Calculated properties

Ag3Cu9Sn4 (space group Pm), uniaxial strain ∥ [001]: +1.5%; RPBE (remark: doubtful); density of electronic states g(E) within roughly 0.4 eV on either side of the Fermi level: 0.267 states/eV per atom; elastic strain energy: 0.817 meV/atom
Cu2CdSnO4 (space group P-31m); PBEsol+U; density of electronic states g(E) within roughly 0.4 eV on either side of the Fermi level: 0.135 states/eV per atom
ScRu2 (space group P63/mmc), +2.25% equibiaxial strain in (10-10); r²SCAN; density of electronic states g(E) within roughly 0.4 eV on either side of the Fermi level: 0.934 states/eV per atom; elastic strain energy: 10.71 meV/atom; average in-plane stress (tensile positive): 4.887 GPa
Sn2Si4CGe5 (space group P3m1); DFT-LDA; density of electronic states g(E) within roughly 0.4 eV on either side of the Fermi level: 0.158 states/eV per atom
InAu3O2 (space group Pmma), uniaxial strain ∥ [001]: +1.5%; rev-vdW-DF2; density of electronic states g(E) within roughly 0.4 eV on either side of the Fermi level: 0.191 states/eV per atom
Ba2AuInCl8 (space group P4mm); r²SCAN; density of electronic states g(E) within roughly 0.4 eV on either side of the Fermi level: 0.100 states/eV per atom
hexagonal Mg2Ni, +2.4% equibiaxial strain in (10-10); GGA-PBEsol; density of electronic states g(E) within roughly 0.4 eV on either side of the Fermi level: 0.535 states/eV per atom; elastic strain energy: 7.981 meV/atom; average in-plane stress (tensile positive): 2.943 GPa
rocksalt zinc telluride (space group Fm-3m); PBE+D3(BJ); density of electronic states g(E) within roughly 0.4 eV on either side of the Fermi level: 0.416 states/eV per atom; relative energy vs. the wurtzite polymorph: 201.2 meV/atom
Au2WS4 (space group Ima2); rev-vdW-DF2; density of electronic states g(E) within roughly 0.4 eV on either side of the Fermi level: 0.469 states/eV per atom; E − E(P-42m ordering): 202.1 meV/atom
NaLiSn4O6 (space group P-3m1), at the lattice parameters of NaLiTi4O6; GGA-PBEsol (remark: doubtful); density of electronic states g(E) within roughly 0.4 eV on either side of the Fermi level: 0.279 states/eV per atom
HfVO4 (space group P21), under biaxial strain of +3% in the (010) plane, other dimensions fixed; GGA-PBEsol; density of electronic states g(E) within roughly 0.4 eV on either side of the Fermi level: 0.392 states/eV per atom; spin polarization near EF: 97.17 %; largest atomic spin magnetic moment: 0.993 μB
Fe2W (space group P63/mmc), [0001]–[1-100] shear strain: +2.4%; GGA-PBEsol (remark: doubtful); density of electronic states g(E) within roughly 0.4 eV on either side of the Fermi level: 1.168 states/eV per atom; spin polarization near EF: 6.51 %; largest atomic spin magnetic moment: 1.027 μB; elastic strain energy: 2.798 meV/atom; tangential stress: 3.142 GPa